Computed values

Within PBEsol, AlGaInN3 [Cmc21] (+1.5% biaxial strain in (010), no Poisson relaxation) is found to have a conduction-band effective mass of 0.15 m_e.
Within r2SCAN, Ba2O9SrTi3 [Cm] (+1% biaxial strain in (001), no Poisson relaxation) is found to have a conduction-band effective mass of 1.05 m_e.
Within LDA, AlGa2InO6 [Cm] (uniaxial strain ∥ [001]: -1%) is found to have a conduction-band effective mass of 0.24 m_e.
Within GFN1-xTB (tight binding), ordered Mo0.5W0.5S2 [C2/m] ((100)-plane biaxial strain: -1%) (remark: doubtful) is found to have a conduction-band effective mass of 1.07 m_e.
Within PBEsol, K2O7Zn6 [P42/mnm] ((100)-plane biaxial strain: -1.5%) is found to have a conduction-band effective mass of 0.22 m_e.
O5TiW [Pmn21] ((001)-plane biaxial strain: +0.8%) was studied in PBE, where its conduction-band effective mass equals 0.91 m_e.
In2GaAl2N5 [Cm] was studied in LDA, where its conduction-band effective mass equals 0.18 m_e.
CsF2ITl [Imm2] was studied in PBEsol (remark: doubtful), where its conduction-band effective mass equals 0.76 m_e.
Within rev-vdW-DF2, InPO3 [R3m] is found to have a conduction-band effective mass of 0.17 m_e.
Within PBEsol, CuLaOSe [P4/nmm] ((110)-plane biaxial strain: -1%) is found to have a conduction-band effective mass of 0.54 m_e.
Within PBE+D3(BJ), tetragonal GeS2 [I-42d] ((110)-plane biaxial strain: -1%) is found to have a conduction-band effective mass of 0.70 m_e.
Within GLLB-SC, Zn3SSeTe [P3m1] (+1.5% biaxial strain in the (0001) plane) is found to have a conduction-band effective mass of 0.12 m_e.
Within r2SCAN, a sheet of HfS3SeSn is found to have a conduction-band effective mass of 0.32 m_e.
monoclinic GaInO3 was studied in LDA, where its conduction-band effective mass equals 0.20 m_e.
Within PBEsol, BiNaO2 [R-3m] is found to have a conduction-band effective mass of 0.33 m_e.
Within PBE, Mo3S6Se2W [Cm] ((100)-plane biaxial strain: +1.5%) is found to have a conduction-band effective mass of 0.65 m_e.